Calculated properties

r²SCAN run on ordered Hf₀.₅Zr₀.₅Si in No. 123 finished: mass density = 6.984 g/cm^3, average nearest-neighbor distance = 2.685 Å, unit-cell edge length a = 3.798 Å, lattice constant c = 5.370 Å, ⟨d⟩ from the Si site to its 6 NNs = 2.686 Å
r²SCAN run on NiRuAl3 in Cmcm finished: mass density = 6.106 g/cm^3, average nearest-neighbor distance = 2.509 Å, unit-cell edge length a = 4.293 Å, cell length b = 14.20 Å, lattice constant c = 4.294 Å
r²SCAN run on BaNb₂O₆ in No. 60 finished: mass density = 5.263 g/cm^3, average nearest-neighbor distance = 1.941 Å, unit-cell edge length a = 15.95 Å, cell length b = 6.229 Å, lattice constant c = 5.326 Å, ⟨d⟩ from the Ba site to its 6 NNs = 2.685 Å; vs measured: BaNb2O6 (orthorhombic): density 5.44 g/cm³ (298 K)
r²SCAN run on VCo₄Si₅ in No. 156 finished: mass density = 5.589 g/cm^3, average nearest-neighbor distance = 2.291 Å, unit-cell edge length a = 3.628 Å, lattice constant c = 11.13 Å, ⟨d⟩ from the Co site to its 8 NNs = 2.339 Å
rev-vdW-DF2 run on ZnSiS in No. 156 finished: mass density = 4.168 g/cm^3, average nearest-neighbor distance = 2.511 Å, unit-cell edge length a = 3.437 Å, lattice constant c = 4.887 Å, ⟨d⟩ from the Zn site to its 12 NNs = 3.028 Å
r²SCAN run on CdSnN2 in I-42d finished: mass density = 6.855 g/cm^3, average nearest-neighbor distance = 2.122 Å, unit-cell edge length a = 5.090 Å, lattice constant c = 9.691 Å, ⟨d⟩ from the Cd site to its 4 NNs = 2.278 Å
r²SCAN run on BaPd₂Sb₂ in No. 12, pressure: 3 GPa finished: mass density = 8.252 g/cm^3, average nearest-neighbor distance = 2.862 Å, mean first-shell distance at the Sb site = 2.743 Å
PBEsol run on MgNb₂Pt₉ in No. 123 finished: mass density = 17.78 g/cm^3, average nearest-neighbor distance = 2.735 Å, unit-cell edge length a = 3.944 Å, lattice constant c = 11.80 Å, ⟨d⟩ from the Nb site to its 12 NNs = 2.776 Å
r²SCAN run on La6BiSbS6 in Cm finished: mass density = 4.745 g/cm^3, average nearest-neighbor distance = 2.921 Å, unit-cell edge length a = 15.32 Å, cell length b = 4.478 Å, lattice constant c = 15.04 Å, angle between the a and c axes of the conventional cell = 113.1 deg
r²SCAN run on CaNa₂Se₂ in No. 164 finished: mass density = 3.159 g/cm^3, average nearest-neighbor distance = 2.862 Å, unit-cell edge length a = 4.493 Å, lattice constant c = 7.335 Å, ⟨d⟩ from the Na site to its 7 NNs = 3.017 Å
PBEsol run on Fe₇InCN in No. 129 finished: mass density = 8.384 g/cm^3, average nearest-neighbor distance = 2.021 Å, unit-cell edge length a = 5.303 Å, lattice constant c = 7.491 Å
r²SCAN+rVV10 run on SnCdSeTe in No. 186 finished: mass density = 5.490 g/cm^3, average nearest-neighbor distance = 2.754 Å, unit-cell edge length a = 4.256 Å, lattice constant c = 16.88 Å, ⟨d⟩ from the Cd site to its 3 NNs = 2.585 Å
HSE06 run on KNa2P in Pmmn finished: mass density = 1.719 g/cm^3, average nearest-neighbor distance = 3.061 Å, unit-cell edge length a = 4.925 Å, cell length b = 6.442 Å, lattice constant c = 7.067 Å, ⟨d⟩ from the K site to its 16 NNs = 3.823 Å
PBEsol run on Mg3ScTe4 in Cmmm finished: mass density = 5.068 g/cm^3, average nearest-neighbor distance = 2.948 Å, unit-cell edge length a = 8.458 Å, cell length b = 11.85 Å, lattice constant c = 4.109 Å, ⟨d⟩ from the Sc site to its 6 NNs = 2.949 Å
PBEsol run on HgFe in No. 123 (remark: not the ground state) finished: mass density = 13.39 g/cm^3, average nearest-neighbor distance = 2.745 Å, unit-cell edge length a = 3.114 Å, lattice constant c = 3.280 Å, ⟨d⟩ from the Hg site to its 12 NNs = 2.868 Å
r²SCAN run on Rb₂NbI₆ in No. 225 finished: mass density = 4.478 g/cm^3, average nearest-neighbor distance = 3.083 Å, unit-cell edge length a = 11.50 Å, mean first-shell distance at the I site = 2.803 Å
r²SCAN run on CrTa4NbB6 in P2/m finished: mass density = 11.17 g/cm^3, average nearest-neighbor distance = 2.232 Å, unit-cell edge length a = 5.532 Å, cell length b = 3.203 Å, lattice constant c = 7.834 Å, angle between the a and c axes of the conventional cell = 90.16 deg
HSE06+D3 run on COTe in R3m finished: mass density = 2.850 g/cm^3, average nearest-neighbor distance = 1.413 Å, unit-cell edge length a = 7.055 Å, lattice constant c = 6.309 Å, mean first-shell distance at the Te site = 1.926 Å
PBEsol run on MnFe₅CoGe in No. 10, ordered P2/m structure with 32% unlike-atom pairs finished: mass density = 8.600 g/cm^3, average nearest-neighbor distance = 2.410 Å, unit-cell edge length a = 6.907 Å, cell length b = 3.987 Å, lattice constant c = 6.926 Å, angle between the a and c axes of the conventional cell = 109.4 deg
r²SCAN+D3(BJ) run on Ta₂GeSeTe in No. 156 finished: mass density = 9.590 g/cm^3, average nearest-neighbor distance = 2.621 Å, unit-cell edge length a = 3.684 Å, lattice constant c = 9.446 Å, ⟨d⟩ from the Ge site to its 6 NNs = 2.546 Å
r²SCAN run on ordered ZrTe₀.₅Se₀.₅ in No. 38 finished: mass density = 7.345 g/cm^3, average nearest-neighbor distance = 2.806 Å
r²SCAN run on InSb in No. 194, pressure: 1 GPa finished: mass density = 7.001 g/cm^3, average nearest-neighbor distance = 3.040 Å, minimum nearest-neighbour distance for In = 3.040 Å; vs measured: InSb (F-43m) at ambient pressure: density 5.789 g/cm³ (single crystal, 293 K)
r²SCAN+D3(BJ) run on VS3 in Cmcm (remark: not the ground state; doubtful: a missing or small moment may come from starting with too little spin, or none) finished: mass density = 3.560 g/cm^3, unit-cell edge length a = 4.833 Å, cell length b = 17.64 Å, lattice constant c = 3.220 Å, ⟨d⟩ from the V site to its 8 NNs = 2.449 Å
PBEsol run on NaMg₂InSe₄ in No. 39 finished: mass density = 3.717 g/cm^3, average nearest-neighbor distance = 2.582 Å, unit-cell edge length a = 8.567 Å, cell length b = 8.556 Å, lattice constant c = 12.24 Å